DFT results

Compound	Symmetry	experiment	Functional	Result
Zr$_{6}$FeIn$_{2}$	P$\bar{6}$2m	-	BEEF-vdW	density 7.06 g/cm^3; electronic density of states at the Fermi level N(E$_{F}$) 1.44 per eV per atom
NiCu$_{6}$Sn$_{2}$	P3m1	-	r2SCAN	density 9.28 g/cm^3; formation energy with respect to competing phases 78 meV/atom; energy of cohesion 3.81 eV/atom; electronic density of states at the Fermi level N(E$_{F}$) 0.26 per eV per atom
Ce$_{2}$Au$_{2}$ZnGe	Pmc2$_{1}$	-	r2SCAN	density 9.99 g/cm^3; formation energy with respect to competing phases 6 meV/atom; energy of cohesion 4.14 eV/atom; electronic density of states at the Fermi level N(E$_{F}$) 0.51 per eV per atom
AgMoF$_{4}$	I4$_{1}$md	-	r2SCAN+U	density 5.07 g/cm^3; formation energy with respect to competing phases 65 meV/atom
Bi$_{2}$PtO$_{2}$Br$_{4}$	P2$_{1}$/m	-	r2SCAN+rVV10	density 7.76 g/cm^3; formation energy with respect to competing phases 38 meV/atom; energy of cohesion 3.46 eV/atom
La$_{3}$LuGe$_{3}$	R3c	-	r2SCAN	density 6.91 g/cm^3; formation energy with respect to competing phases 33 meV/atom; energy of cohesion 4.89 eV/atom; electronic density of states at the Fermi level N(E$_{F}$) 0.03 per eV per atom
bismuth oxyiodide	P4/nmm	density 7.922 g/cm³	PBE	density 6.93 g/cm^3; formation energy with respect to competing phases -28 meV/atom; energy of cohesion 3.28 eV/atom
RbIr$_{4}$Sb$_{2}$	Cmmm	-	r2SCAN+rVV10	density 11.60 g/cm^3; formation energy with respect to competing phases 92 meV/atom; energy of cohesion 5.42 eV/atom; electronic density of states at the Fermi level N(E$_{F}$) 0.77 per eV per atom
VBO$_{4}$	I4$_{1}$/amd	-	PBE	density 4.28 g/cm^3; formation energy with respect to competing phases 228 meV/atom; energy of cohesion 6.15 eV/atom
CsGaSnTe$_{4}$	I222	-	r2SCAN+rVV10	density 4.75 g/cm^3; formation energy with respect to competing phases 23 meV/atom; energy of cohesion 3.04 eV/atom
RbBaBr$_{3}$	Pnma	-	r2SCAN	density 4.02 g/cm^3; energy of cohesion 3.67 eV/atom
GeSi2O6	C2/c	-	r2SCAN	density 3.24 g/cm^3; formation energy with respect to competing phases 37 meV/atom; energy of cohesion 5.91 eV/atom